DFT results

## Mg4TiTa3N8 (R-3m)
r²SCAN results
magnitude of the Ta quadrupole coupling constant: 422 MHz
highest Ta NQR frequency: 85.8 MHz

## Mo2Ga2Al7 (C2/m)
r²SCAN results
magnitude of the Ga quadrupole coupling constant: 37.9 MHz
highest Ga NQR frequency: 19.0 MHz

## Bi2(SO4)3 (R-3c)
r²SCAN results
magnitude of the S quadrupole coupling constant: 0.709 MHz
highest S NQR frequency: 0.372 MHz

## Rb4AuOBr (I4mm)
r2SCAN+rVV10 results
magnitude of the Br quadrupole coupling constant: 19.9 MHz
highest Br NQR frequency: 9.97 MHz

## Ti2NbV2B6 (Cmmm)
r²SCAN results
magnitude of the Nb quadrupole coupling constant: 35.9 MHz
highest Nb NQR frequency: 5.99 MHz
electric field gradient (EFG) V_zz at vanadium nuclei: 2.27 ×10²¹ V/m²
η_Q(V): 0.55
magnitude of the V quadrupole coupling constant: 2.86 MHz
highest V NQR frequency: 0.593 MHz

## KLiHgS2 (I-4m2)
r²SCAN results
magnitude of the Li quadrupole coupling constant: 0.044 MHz
highest Li NQR frequency: 0.022 MHz
electric field gradient (EFG) V_zz at sulfur nuclei: -9.11 ×10²¹ V/m²
η_Q(S): 0.78
magnitude of the S quadrupole coupling constant: 15.3 MHz
highest S NQR frequency: 8.38 MHz

## YPoI (Pmmn)
r2SCAN+rVV10 results
magnitude of the I quadrupole coupling constant: 266 MHz
highest I NQR frequency: 79.3 MHz

## In3SBr7 (P3m1)
r2SCAN+rVV10 results
magnitude of the S quadrupole coupling constant: 8.20 MHz
highest S NQR frequency: 4.10 MHz

## RbBS2 (R-3c)
r2SCAN+rVV10 results
magnitude of the B quadrupole coupling constant: 2.31 MHz
highest B NQR frequency: 1.18 MHz

## MnSbSe2I (C2/m)
r2SCAN+rVV10 results
magnitude of the I quadrupole coupling constant: 272 MHz
highest I NQR frequency: 81.5 MHz

## ScCrSi (Pnma)
r²SCAN results
magnitude of the Cr quadrupole coupling constant: 2.73 MHz
highest Cr NQR frequency: 1.43 MHz
electric field gradient (EFG) V_zz at silicon nuclei: -0.66 ×10²¹ V/m²
η_Q(Si): 0.81

## BiCdSe2Br (C2/m)
r2SCAN+rVV10 results
magnitude of the Br quadrupole coupling constant: 110 MHz
highest Br NQR frequency: 55.3 MHz

## Hg(NO3)I (Pnma)
r2SCAN+rVV10 results
magnitude of the I quadrupole coupling constant: 1133 MHz
highest I NQR frequency: 340 MHz

## LiPdIO6 (P-31c)
r²SCAN results
magnitude of the I quadrupole coupling constant: 104 MHz
highest I NQR frequency: 31.1 MHz
electric field gradient (EFG) V_zz at oxygen nuclei: -15.5 ×10²¹ V/m²
η_Q(O): 0.58
magnitude of the O quadrupole coupling constant: 9.61 MHz
highest O NQR frequency: 2.72 MHz

## CaMg14Ti (P-6m2)
r²SCAN results
magnitude of the Ti quadrupole coupling constant: 5.71 MHz
highest Ti NQR frequency: 1.22 MHz

## β-NaFeO2-type ZnGeN2
r²SCAN results
magnitude of the Ge quadrupole coupling constant: 4.25 MHz
highest Ge NQR frequency: 0.665 MHz

## CaTiTaIr2 (I-4m2)
r²SCAN results
magnitude of the Ti quadrupole coupling constant: 27.5 MHz
highest Ti NQR frequency: 5.89 MHz
electric field gradient (EFG) V_zz at tantalum nuclei: 21.0 ×10²¹ V/m²
η_Q(Ta): 0.00
magnitude of the Ta quadrupole coupling constant: 1611 MHz
highest Ta NQR frequency: 345 MHz

## BaZn2In2 (I4/mmm)
r²SCAN results
magnitude of the Zn quadrupole coupling constant: 4.63 MHz
highest Zn NQR frequency: 1.39 MHz
electric field gradient (EFG) V_zz at indium nuclei: -8.57 ×10²¹ V/m²
η_Q(In): 0.00
magnitude of the In quadrupole coupling constant: 160 MHz
highest In NQR frequency: 26.7 MHz

## ordered Ba0.5Ca0.5PdP (P-3m1)
r²SCAN results
magnitude of the Ca quadrupole coupling constant: 0.725 MHz
highest Ca NQR frequency: 0.155 MHz
electric field gradient (EFG) V_zz at phosphorus nuclei: -4.44 ×10²¹ V/m²
η_Q(P): 0.00

## ScZrCSe (P-6m2)
r²SCAN results
magnitude of the Zr quadrupole coupling constant: 9.35 MHz
highest Zr NQR frequency: 2.80 MHz
electric field gradient (EFG) V_zz at carbon nuclei: 0.41 ×10²¹ V/m²
η_Q(C): 0.00

## HS2IO8 (P21/c)
r2SCAN+rVV10 results
magnitude of the I quadrupole coupling constant: 3552 MHz
highest I NQR frequency: 1063 MHz

## Sc8Ga2Al (Immm)
r²SCAN results
magnitude of the Al quadrupole coupling constant: 2.48 MHz
highest Al NQR frequency: 0.744 MHz

## BaPdAl4 (Pmma)
r²SCAN results
magnitude of the Pd quadrupole coupling constant: 56.3 MHz
highest Pd NQR frequency: 15.3 MHz

## InTaO4 (Pnc2)
r²SCAN results
magnitude of the Ta quadrupole coupling constant: 1904 MHz
highest Ta NQR frequency: 386 MHz

## CsLiPaTe3 (P21/m)
r2SCAN+rVV10 results
magnitude of the Li quadrupole coupling constant: 0.032 MHz
highest Li NQR frequency: 0.019 MHz

## PdCu3Au3 (R-3)
r²SCAN results
magnitude of the Cu quadrupole coupling constant: 7.76 MHz
highest Cu NQR frequency: 4.17 MHz

## Hf3Zr2In (Cmmm)
r²SCAN results
magnitude of the In quadrupole coupling constant: 86.4 MHz
highest In NQR frequency: 14.4 MHz

## LiCd2IO6 (R-3)
r²SCAN results
magnitude of the O quadrupole coupling constant: 8.18 MHz
highest O NQR frequency: 2.42 MHz

## Ba2BiZnO5 (Cmc21)
r²SCAN results
magnitude of the Zn quadrupole coupling constant: 32.5 MHz
highest Zn NQR frequency: 9.69 MHz

## FeOCl-type ZrNBr
r2SCAN+rVV10 results
magnitude of the N quadrupole coupling constant: 0.279 MHz
highest N NQR frequency: 0.240 MHz
electric field gradient (EFG) V_zz at bromine nuclei: -9.27 ×10²¹ V/m²
η_Q(Br): 0.29
magnitude of the Br quadrupole coupling constant: 69.2 MHz
highest Br NQR frequency: 35.1 MHz

## ZrCrSi (P4/nmm)
r²SCAN results
magnitude of the Cr quadrupole coupling constant: 1.69 MHz
highest Cr NQR frequency: 0.847 MHz
electric field gradient (EFG) V_zz at silicon nuclei: 0.19 ×10²¹ V/m²
η_Q(Si): 0.00

## Rb2PdBr3Cl (Amm2)
r2SCAN+rVV10 results
magnitude of the Cl quadrupole coupling constant: 32.7 MHz
highest Cl NQR frequency: 16.4 MHz